| formula | symmetry | theory | remark | E_f [eV atom⁻¹] |
|---|---|---|---|---|
| Ca2LaYIr2Zn2 | No. 5 | r2SCAN | - | -0.54 |
| C4N2H12Br | P21/c | MACE-MPA-0 (machine-learned potential) | - | -0.40 |
| CsRb2CrF6 | No. 225 | r2SCAN+rVV10 | - | -3.10 |
| Cu3ZnAl2 | No. 74 | vdW-DF2 | doubtful: it includes the strain energy of another functional's geometry | -0.05 |
| CsHg2GaSe4 | No. 23 | PBEsol | - | -0.57 |
| Ba2SiSeS4 | Cm | AM05 | doubtful: it includes the strain energy of another functional's geometry | -1.29 |
| ordered PbSe0.5Te0.5 | No. 129 | r2SCAN+rVV10 | doubtful: it includes the strain energy of another functional's geometry | -0.57 |
| Cs2Rb2Na8As3P | No. 42 | rMS-RPBEl | doubtful: it includes the strain energy of another functional's geometry | -0.32 |
| Ge2TeSe4S2 | No. 8 | r2SCAN+rVV10 | - | -0.12 |
| Ba5ZnCd5 | Amm2 | PBEsol | - | -0.24 |
| Co2Ni4CuPt3 | No. 5 | PET-OMat-S (machine-learned potential) | - | -0.06 |
| In2AlTe4 | No. 121 | HSE06 | doubtful: it includes the strain energy of another functional's geometry | -0.39 |
| MgHg4Se3STe | No. 20 | PBEsol | - | -0.39 |
| HfZrCu3 | No. 63 | LDA+SOC | doubtful: it includes the strain energy of another functional's geometry | -0.13 |
| ZrSnS3Se | No. 8 | r2SCAN | doubtful: it includes the strain energy of another functional's geometry | -1.06 |
| Mg2Hf2SbAs | No. 63 | PBEsol | - | -0.49 |
| Sr3PSb | No. 59 | r2SCAN | - | -1.26 |
| Pd3PtSe8 | No. 148 | LDA+SOC | doubtful: it includes the strain energy of another functional's geometry | -0.29 |
| V4Ru4Ni5 | No. 87 | r2SCAN | - | -0.15 |
| Mo2AlC | No. 160 | r2SCAN+SOC | - | -0.19 |
| ordered Ga2Se1.5Te1.5 | No. 8 | r2SCAN+rVV10 | doubtful: it includes the strain energy of another functional's geometry | -0.51 |
| HfZrRe4 | P63mc | AM05 | doubtful: it includes the strain energy of another functional's geometry | -0.36 |
| Sn2CdTeS2 | Cmcm | optB86b-vdW | doubtful: it includes the strain energy of another functional's geometry | -0.43 |
| Sc4Mn4Pb3Si | I4mm | MACE-MPA-0 (machine-learned potential) | - | -0.20 |